compound  space group  method  450 nm reflectance [%]  550 nm reflectance [%]  633 nm reflectance [%]  650 nm reflectance [%]
YSc2Al2  Cmcm  DFT-r2SCAN  52  58  58  58
Ba1 P2 Pd4 Sn1  P4/mmm  DFT-r2SCAN  43  53  54  54
Ge2 Sn1 Y4  I-42d  DFT-r2SCAN  38  46  47  47
Ho2Ni2Al  Immm  DFT-r2SCAN  52  55  56  56
Au4 Ba2 In3 Sn1  P-4m2  DFT-r2SCAN  58  64  68  69
TiVMoRh  F-43m  DFT-r2SCAN  67  66  68  69
UCoSn  P-62m  DFT-r2SCAN  51  56  55  55
Br1 C1 Pr2  P6_3/mmc  DFT-r2SCAN  30  29  28  27
Al4 Co1 Sc1  Pmma  DFT-r2SCAN  52  53  59  60
Ga12 Mg3 Sn1  P4/mmm  DFT-r2SCAN  90  90  90  90
Al1 Fe3  Fm-3m  DFT-r2SCAN  50  60  57  58
Al1 Cu1 Rh1 Sc1  F-43m  DFT-r2SCAN  40  32  51  54
Se1 Te2  P-3m1  r2SCAN+rVV10  95  95  94  94
Ir2 Pt1 Rh1  P4mm  DFT-r2SCAN  76  78  78  79
Ru3 Ta4 V1  P4/mmm  DFT-r2SCAN  58  59  62  62
Au1 Zn2  Cmcm  DFT-r2SCAN  65  60  70  71